compound	case	theory	remark	result
*CH3N → *CH2N + *H on the N/Ti-terminated TiN(100) facet	-	harmonic transition-state theory on rev-vdW-DF2	this method missed its lab check on barriers	log10 of the rate constant of the forward reaction in s⁻¹ at 200 °C 3.1; log10 of the rate constant of the forward reaction in s⁻¹ at 300 °C 4.7; log10 of the rate constant of the forward reaction in s⁻¹ at 400 °C 5.8; 300 °C reverse rate constant per site at unit coverages, log10(k/s⁻¹) 10.0
the reaction HF* → F* + H* on Si-terminated Mo5Si3(110)	-	harmonic transition-state theory on r2SCAN+rVV10//rev-vdW-DF2	the same calculation in rev-vdW-DF2 missed its lab check on barriers	log10 of the rate constant of the forward reaction in s⁻¹ at 200 °C 9.4; log10 of the rate constant of the forward reaction in s⁻¹ at 300 °C 9.8; log10 of the rate constant of the forward reaction in s⁻¹ at 400 °C 10.0; 300 °C reverse rate constant per site at unit coverages, log10(k/s⁻¹) -3.3; log₁₀ of the surface reaction probability per collision from the gas phase at 300 °C -2.2
the reaction Al(CH3CH(CH2)CH3)Cl* → AlCl* + CH3CH(CH2)CH3* on Al-terminated γ-TiAl(110)	-	harmonic transition-state theory on r2SCAN+rVV10//rev-vdW-DF2	the same calculation in rev-vdW-DF2 missed its lab check on barriers; the slab's lower magnetic state isn't used	log10 of the rate constant of the forward reaction in s⁻¹ at 200 °C 8.1; log10 of the rate constant of the forward reaction in s⁻¹ at 300 °C 8.8; log10 of the rate constant of the forward reaction in s⁻¹ at 400 °C 9.3; 300 °C reverse rate constant per site at unit coverages, log10(k/s⁻¹) 11.9
reaction Mo(N(CH3)2)4* → Mo(CH3NCH2)(N(CH3)2)3* + H* on Mo(110) precovered with 1.7 N(CH3)2 per nm²	slab cell with a surface area of 1.75 nm²	harmonic transition-state theory on RPBE//rev-vdW-DF2	may be too fast, as any rise to the separated fragments isn't counted; the reactant is unbound in this method, so this means little	log10 of the rate constant of the forward reaction in s⁻¹ at 200 °C 8.9; log10 of the rate constant of the forward reaction in s⁻¹ at 300 °C 9.6; log10 of the rate constant of the forward reaction in s⁻¹ at 400 °C 10.0
Mo(NH3)F* → Mo(NH3)* + F* on the Mo/N-terminated β-Mo2N(001) surface	-	harmonic transition-state theory on RPBE//rev-vdW-DF2	-	log10 of the rate constant of the forward reaction in s⁻¹ at 200 °C 6.8; log10 of the rate constant of the forward reaction in s⁻¹ at 300 °C 7.8; log10 of the rate constant of the forward reaction in s⁻¹ at 400 °C 8.4
elementary step SiHI3* + * → SiI3* + H* on tetragonal WSi2(112) with Si termination	-	harmonic transition-state theory on r2SCAN+rVV10//rev-vdW-DF2	the same calculation in rev-vdW-DF2 missed its lab check on barriers; a pose with a barely broken bond is lower; further bonds break past the saddle	log10 of the rate constant of the forward reaction in s⁻¹ at 200 °C 11.5; log10 of the rate constant of the forward reaction in s⁻¹ at 300 °C 11.8; log10 of the rate constant of the forward reaction in s⁻¹ at 400 °C 12.0
CH2CHCCH2* → CH2CCHCH* + H* on Ru(10-15)	-	harmonic transition-state theory on rev-vdW-DF2	this method missed its lab check on barriers	log10 of the rate constant of the forward reaction in s⁻¹ at 200 °C 10.9; log10 of the rate constant of the forward reaction in s⁻¹ at 300 °C 11.3; log10 of the rate constant of the forward reaction in s⁻¹ at 400 °C 11.6; 300 °C reverse rate constant per site at unit coverages, log10(k/s⁻¹) 7.2
splitting of surface-bound Al(C2H5)(acac) into Al(C2H5) and acac adsorbates on the NiAl(110) surface terminated by aluminum and nickel	acac: acetylacetonate	harmonic transition-state theory on optB88-vdW//rev-vdW-DF2	the same calculation in rev-vdW-DF2 missed its lab check on barriers	log10 of the rate constant of the forward reaction in s⁻¹ at 200 °C 1.5; log10 of the rate constant of the forward reaction in s⁻¹ at 300 °C 3.5; log10 of the rate constant of the forward reaction in s⁻¹ at 400 °C 5.0; 300 °C reverse rate constant per site at unit coverages, log10(k/s⁻¹) 10.5
reaction H2* + Br* → HBr* + H* on Si-terminated hexagonal MoSi2(10-11)	-	harmonic transition-state theory on RPBE//rev-vdW-DF2	the surface itself rearranges; DFT didn't follow the whole path	log10 k_fwd (s⁻¹ per site, unit coverages) at 200 °C -3.0; log10 k_fwd (s⁻¹ per site, unit coverages) at 300 °C -0.8; log10 k_fwd (s⁻¹ per site, unit coverages) at 400 °C 0.7
the reaction CH3C* → CH2C* + H* on Si-terminated Mo3Si(110)	-	harmonic transition-state theory on r2SCAN+rVV10//rev-vdW-DF2	the same calculation in rev-vdW-DF2 missed its lab check on barriers	log10 of the rate constant of the forward reaction in s⁻¹ at 200 °C 7.4; log10 of the rate constant of the forward reaction in s⁻¹ at 300 °C 8.2; log10 of the rate constant of the forward reaction in s⁻¹ at 400 °C 8.8; 300 °C reverse rate constant per site at unit coverages, log10(k/s⁻¹) 10.7
CHCHCHCHCHC* → CCHCHCHCHC* + H* on Rh(111)	-	harmonic transition-state theory on r2SCAN+rVV10//rev-vdW-DF2	the same calculation in rev-vdW-DF2 missed its lab check on barriers; the slab's lower magnetic state isn't used	log10 of the rate constant of the forward reaction in s⁻¹ at 200 °C 10.4; log10 of the rate constant of the forward reaction in s⁻¹ at 300 °C 10.9; log10 of the rate constant of the forward reaction in s⁻¹ at 400 °C 11.3; 300 °C reverse rate constant per site at unit coverages, log10(k/s⁻¹) 8.0
surface step WF6* + B* → WF5* + BF* on the (110) face of tungsten	-	harmonic transition-state theory on optB88-vdW//rev-vdW-DF2	the same calculation in rev-vdW-DF2 missed its lab check on barriers; an adsorbed state has a lower form, perhaps behind a barrier; DFT didn't follow the whole path	log10 k_fwd (s⁻¹ per site, unit coverages) at 200 °C 5.6; log10 k_fwd (s⁻¹ per site, unit coverages) at 300 °C 6.7; log10 k_fwd (s⁻¹ per site, unit coverages) at 400 °C 7.5